{"formula": "NbSi₂ film grown by thermal ALD from successive NbF₅, Si₂Cl₆ and H₂ exposures, in that order, on Si-terminated NbSi₂(101̄2)", "case": "doses: 10 Pa for 2 s then 100 Pa for 10 s then 100 Pa for 10 s, with 5 s purges", "xc": "a mean-field microkinetic model on r²SCAN+rVV10//rev-vdW-DF2 (worse than guessing on published processes)", "remark": "this model missed its lab check; saturation is unsure, as dense layers rebuild the surface; no growth of NbSi2; that may be false, as this functional puts deposition too far uphill", "net Nb deposition per ALD cycle at 400 °C [atoms/nm²]": -0.14, "net Si deposition per ALD cycle at 400 °C [atoms/nm²]": -0.29}